At the HSE06 level, a neutral hydrogen interstitial defect in orthorhombic Ta₄SiC₂ (Cmcm) (42-atom host supercell) shows a density of states within about 0.4 eV of the Fermi level of 0.301 states/eV per atom.

At the r2SCAN+SOC level, a neutral missing zirconium atom in orthorhombic ordered Hf₀.₅Zr₀.₅Cu₃ (Pmm2) (32-atom host supercell) shows a density of states within about 0.4 eV of the Fermi level of 0.475 states/eV per atom.

At the r2SCAN-L level, Pb substituting for Sn (11-fold site) in Pd2Sn (P-62m) (11.1% Pb) (remark: doubtful) shows a density of states within about 0.4 eV of the Fermi level of 0.300 states/eV per atom.

According to PBEsol, a neutral Al-on-Ge antisite in LaAlGe (P63/mmc) (48-atom cell) (remark: doubtful) has a density of states within about 0.4 eV of the Fermi level of 0.310 states/eV per atom.